Calculated properties

- otherwise H-covered Si(001)-2×1, band of the Ge-H stretch of GeH bonded to Ge and two Si (one mode per cell) at the reacting site after the step AsH3(g) → AsH2* + H* (at the two atoms of one dimer (bare Ge and bare Ge)), 2.4 nm² cell: GGA-PBEsol (remark: the product may have lower forms) harm. freq. 2007 cm^-1
- 4H-SiC (space group P63mc), Sn on C's site, 4H polytype, hexagonal (h) C site, charge +1, 1 unpaired electron: r²SCAN (remark: rough, as its electronic state depends on the k-points) on-site spring constant k_min of tin in the most compliant direction 19.5 eV/Å², on-site IFC of Sn (intermediate axis) 25.2 eV/Å², on-site IFC of Sn (stiffest axis) 26.9 eV/Å²
- the gas-phase ion-pair formation e⁻ + SiF3(SH) → SiF2(SH)⁺ + F⁻ + e⁻: r²SCAN-D4//ωB97X-D3(BJ) (remark: not checked against measurements) thermochemical threshold Eth(0 K) 11.42 eV
- reaction Ir(cod)(Cp)* → Ir(cyclo[CCHCHCHCH])(cod)* + H* on Ir(111), cod: 1,5-cyclooctadiene: optB88-vdW//rev-vdW-DF2 (remark: this method puts whole depositions too far uphill) ΔrE for separately adsorbed species -2.65 eV
- polar orthorhombic (Pca21) ZrO2 with Se on 6.25% of the anion sites, fully relaxed Zr32O60Se4 supercell, single-domain, x_1 along the long axis and x_3 along P, with P referenced to fluorite: GGA-PBEsol (remark: not checked against measurements) piezoelectric modulus d33 -7.0 pm/V, piezoelectric modulus d31 -1.3 pm/V, piezoelectric modulus d32 -1.0 pm/V, piezoelectric modulus d15 -1.8 pm/V, piezoelectric modulus d24 6.8 pm/V, effective piezoelectric coefficient d33,f of a clamped film along c -7.87 pm/V
- bare α-Al2O3(0001), recoil ejection of O from the surface, kick along the outward normal to the O atom, which has 3 O-Al bonds to the surface and lies 0.14 Å below the highest atom, 1.37 nm² cell at 0 K, one trajectory after a recoil of 14.14 eV: r²SCAN molecular dynamics normal component of the O kinetic energy after 39.6 fs 2.97 eV, normal component of the O kinetic energy after 47.93 fs 2.29 eV, normal component of the O kinetic energy after 58.55 fs 1.77 eV, normal component of the O kinetic energy after 69.98 fs 1.48 eV, normal component of the O kinetic energy after 81.94 fs 1.32 eV
- SiH3Cl_ad on the Si termination of tetragonal MoSi2(112) already bearing Mo adatoms at an areal density of 19.4 nm⁻², A = 1.24 nm²: optB88-vdW//rev-vdW-DF2 (remark: the same calculation in rev-vdW-DF2 missed its lab check on clean surfaces; an adsorbed state may be short-lived; it may split as it lands) adsorption energy, with more negative values meaning stronger binding -0.95 eV
- amorphous InGaZnO4 quenched at 270 K/ps, O atom (bonded to 2 In and 2 Zn at 1.98 to 2.25 Å), defect-free, melt-quenched sample 6: r²SCAN (remark: such values missed their lab check; a learned potential made the glass) ¹⁷O quadrupolar coupling constant C_Q -2.41 MHz, asymmetry parameter η of the electric field gradient tensor 0.77
- WO3(001) (monoclinic, clean surface), ordered monolayer of the thiol C6H5F9S (R-SH → RS* + H*, R = 1H,1H,2H,2H-perfluorohexyl, H* on a surface anion), grafting density 1.84 molecules/nm², 1 per simulation cell: r²SCAN+rVV10 on rev-vdW-DF2 geometries (remark: this kind of calculation missed its lab check; such changes were mostly too negative; protons moved, so the layer isn't quite the equation's product) work function change upon coating (vacuum level shift, no band bending) -0.47 eV
- the aqueous cleavage of the Si-N bond of Si(NH2)3-NH2 (a cluster model of silicon nitride) by H2SO4, 3 further explicit waters, etchant at 1 mol/L, its parts already together, associative path: LC-ωPBE-D3(BJ)/SMD//B3LYP-D4 (remark: this method missed its lab check; ωB97M-V's Si-N barriers are far below those from measured etch rates) overall free-energy barrier ΔG‡ (25 °C, largest climb from the reactants or any earlier minimum, even an off-pathway one) 48.6 kJ/mol, log10 of the pseudo-first-order Eyring rate constant per bond in s⁻¹ at 25 °C and 1 mol/L preassociated etchant 4.3
- zinc-blende Ge0.5Si0.5, Sn on the Si site (SnSi), Δμi = 0 for all elements, relative to the elemental phases: r²SCAN with HSE06 band edges (remark: not checked against measurements) ΔHf (EF = E_VBM + Eg/2) 0.39 eV, stable charge state q at midgap EF 0.00 e
- SiMe3Cl adsorbed on fluorinated monoclinic ZrO2(-111), with 18.0 F per nm², coverage 0.75 per nm², intact: r²SCAN+rVV10 (remark: the surface is metastable, as it has a lower form; a bond of the surface opens) length of the shortest adsorbate-to-surface Cl-Zr bond 3.03 Å, largest change in Si–Cl bond distance upon adsorption 0.064 Å, largest change in Si–C bond distance upon adsorption -0.011 Å
- Σ3 (111)[11̄0] symmetric tilt grain boundary of CsCl-structured RuAl with substitutional Cl on Ru sites, segregant areal density 1.62 nm^-2: PBEsol + Landauer transport (remark: the same calculation in r2SCAN missed its lab check on pure metals' clean boundaries; the functionals differ widely on the added resistance; may not be converged) solute contribution to the specific grain boundary resistance -0.010 fΩ m², RA 1.49 fΩ m², mean electron reflection probability 67.3 %, Landauer conductance divided by cross-sectional area 0.4521 ×10¹⁵ S/m²
- a stack of pseudomorphic In0.5Al0.5As on In0.5Ga0.5As(001), interface 1: HISS (remark: the alloy is an ordered stand-in; the same calculation in HSE06 missed its lab check) valence band offset (VBM of In0.5Ga0.5As less that of In0.5Al0.5As) 0.24 eV
- hexagonal CdSe, C on the Se site (CSe): DD-RSH-CAM (remark: spin-orbit coupling matters here, and is left out; a charge may not be stable) (1-/2-) defect level above the top of the valence band 1.89 eV, (1-/2-) defect level below the bottom of the conduction band 0.21 eV
- wurtzite GaN (space group P63mc), Fe on Ga's site, charge 0, spin 5/2, about C3v symmetry, nucleus: N with 3 Ga at 1.94 to 1.95 Å and 1 Fe at 1.96 Å, 1.96 Å from the atom with the most spin, mean of 3 alike: PBEsol on HSE06 geometries a_iso(¹⁴N) 4.09 MHz, b(¹⁴N) in A∥ = a + 2b 0.99 MHz, e²Qq/h (¹⁴N) -0.74 MHz, local spin population from Voronoi analysis 0.200 electrons